2H-tungsten(IV) sulfide [P63/mmc], Ti interstitial (Ti_i) by HSE06 (remark: a lower state may be missing; a less sure level; this method missed its lab check on levels) -> ZPL for capture of a valence-band hole (initial charge state +1) 1.07 eV, relaxation energy for hole capture in charge state +1 0.04 eV, emission peak energy for radiative hole capture in charge state +1 1.03 eV, free-to-bound emission linewidth at 300 K (hole capture in charge state +1) 0.10 eV
amorphous indium-gallium oxide (1:5 In:Ga), O atom (neighbours Ga at 1.80 Å (which has 4 O), Ga at 1.85 Å (5 O), Ga at 1.93 Å (5 O)), quenched, defect-free, sample ID 1 by HSE06 ΔSCF on r2SCAN geometries (remark: not checked against measurements; a learned potential made the glass) -> O 1s chemical shift in binding energy, referenced to the average of all O sites in the defect-free film -0.19 eV
reaction NH2OH + Si(OH)3(NHSiH3) → Si(OH)3(ONH2) + SiH3(NH2) in aqueous solution, 1 M undissociated species in pure water, implicit solvent only by ωB97M-V/C-PCM//B3LYP-D4 (remark: checked against only a few measurements) -> reaction free energy at 25 °C -24.6 kJ/mol
fluorinated (-111) facet of m-ZrO2 carrying 18.0 F per square nanometre, reaction Zr* + F* + SiBr4(g) → ZrBr* + SiFBr3(g) at a top Zr atom (originally bonded to already come out onto the surface, 6.4 Å from its site, and has 6 F), 1.33 nm² cell of a rebuilt version of the surface by r2SCAN+rVV10 (remark: not checked against measurements; a state may be metastable; the surface has many rebuilt forms, and lower ones may exist; the surface is metastable, as it has a lower form) -> reaction energy for uptake of the ligand -0.34 eV
the reaction CCHCHCC* → CHCHC* + C2* on Ru(10-15) by rev-vdW-DF2 -> C–C distance at the transition state (breaking bond) 2.01 Å, abs(ν_imag) at the TS, rigid slab 447 cm^-1, net Bader charge of the adsorbate at the transition state -1.45 e, E_ZPE(TS) − E_ZPE(IS) -0.06 eV
tetragonal (P42/nmc) HfO2 with Mg on 3.12% of the cation sites and compensating vacancies on 1.56% of the O sites, clamped to the polar phase's (111) plane at +3% biaxial strain, in its own lowest orientation, one quasi-random Hf31MgO63 cell by r2SCAN+rVV10 (remark: the tetragonal cell is distorted, and is tetragonal only on average) -> V per cation 33.85 Å3, mean in-plane stress (tensile positive) 2.3 GPa
surface-bound SiBr3CH3 on silicon-terminated TaSi2(10-12) by rev-vdW-DF2 -> ΔZPE_ads 0.02 eV, q_Bader(ads) -0.02 e, adsorbate-induced work function change, one adsorbate per 1.53 nm² -0.55 eV, highest adsorbate normal-mode frequency (harmonic approximation) 3042 cm^-1
tetragonal (P42/nmc) phase of HfO2 doped with Al on 6.25% of cation sites, with 1.56% of the O sites vacant for charge compensation, film constrained in plane to the (001) net of the polar phase, biaxially strained by -1%, own lowest-energy orientation, alloy modeled by one Hf30Al2O63 SQS by PBEsol (remark: the same calculation in r2SCAN+rVV10 missed its lab check; the tetragonal cell is distorted, and is tetragonal only on average) -> energy relative to the polar o-phase (Pca2_1) film 26.5 meV per formula unit
low quartz (silicon(IV) oxide), Cr-for-Si substitution (CrSi), N↑ − N↓ equivalent to 1 μB at q = +1 and 2 μB at q = 0 by r2SCAN + one-dimensional multiphonon theory with HSE06 coupling (remark: from an extrapolated curve; depends on where the coupling is taken; such values missed their lab check badly, and real capture can be far faster) -> σ_p(T = 300 K) for direct multiphonon capture of a hole at a defect of charge 0 6.1e-16 cm²
intermediate in the aqueous cleavage of the Si-O bond of Si(OH)3-OCH3 (a cluster model of deposited SiO2) by acid hydrolysis with H3O⁺, 3 further explicit waters, etchant at 1 mol/L, associative path; at this point: adduct by ωB97M-V/SMD//B3LYP-D4 -> Si(central)–O(leaving) Wiberg index 0.38, IAO atomic charge at the Si centre 1.89 e, IAO partial charge of the leaving oxygen atom -0.56 e
InGaZnO4 with an amorphous structure, Ga atom (bonded to 5 O; 3.99 Å from the defect) at an O vacancy holding one H (charge -1; as H on metal; the missing O was bonded to 3 In and 1 Zn; nearest metals Zn at 1.7 Å, In at 2.0 Å, In at 2.3 Å, In at 2.3 Å and Zn at 3.0 Å) by LAK on r2SCAN geometries (remark: such values missed their lab check; a learned potential made the glass; it may ionize in a larger cell; metals trap two of the electrons, and in HSE06 such forms are almost never as stable as charge +1) -> NQCC C_Q for Ga-71 11.7 MHz
clean (0001) face of Al2O3 in the alpha phase, surface O atom (bonded to Al, and to Mo of the adsorbate; 0.9 Å above the adsorbate-free surface's top heavy atom) beside intact adsorbed MoOCl4, at a coverage of 0.73/nm² by r2SCAN on r2SCAN+rVV10 geometries (remark: partly dissociated, with a bond stretched by over 18%; a bond of the surface opens; less sure, as electrons probably drifted into a level that the hole pulls down) -> atoms-in-molecules (AIM) charge on O with the core vacancy present and its charge counted -0.75 e
the reaction cyclo[C(CHCH)CCCHCHCH]* + O* → cyclo[C(CHC)CCCHCHCH]* + OH* on Mo(321) by rev-vdW-DF2 (remark: this method missed its lab check) -> E_TS − E_IS, with the reactants adsorbed separately as the initial state 1.07 eV
gas-phase reaction Al(dmap)Cl2 → Al(CH3NCH2CH(CH3)O)Cl2 + CH3, dmap: 1-dimethylamino-2-propoxide by r2SCAN+rVV10//PBE0-D3(BJ) (remark: not checked against measurements) -> molar enthalpy of reaction at 298 K 289.2 kJ/mol
surface reaction BHF2_ads → BHF_ads + F_ads on single-crystal Ir(211) by RPBE//rev-vdW-DF2 (remark: only an estimate, as no saddle converged) -> energy of the activated complex relative to the reactant in the gas phase 0.60 eV
Si(111), with one H on each top Si atom, etch step (*Si)GeCl3 → *SiCl + GeCl2(g) (GeCl2 leaving), 1.15 nm² cell by HSE06-D3(BJ)//r2SCAN+rVV10 (remark: r2SCAN+rVV10 missed its lab check on barriers) -> activation barrier 1.27 eV, E_a,rev (from adsorbed products) 0.79 eV